PBEsol gives the Au<sub>2</sub>Cu<sub>2</sub>PdZn<sub>2</sub>(001) surface [C2/m, monoclinic] (12.5 Å film) a surface energy of 1.54 J/m2.
rev-vdW-DF2 predicts that the Ge<sub>2</sub>LaPdSi(100) surface [I4mm, tetragonal] (8.9 Å film) (remark: doubtful: it includes the strain energy of another functional's geometry) has a surface energy of 1.05 J/m2.
HSE06 gives the PtZn<sub>2</sub>Zr(110) surface [F-43m, cubic] (8.9 Å film) (remark: doubtful: it includes the strain energy of another functional's geometry) a surface energy of 1.53 J/m2.
r2SCAN gives the (11-20) surface of RbMgIrCl6 [P312] (6.3 Å film) a surface energy of 0.38 J/m2.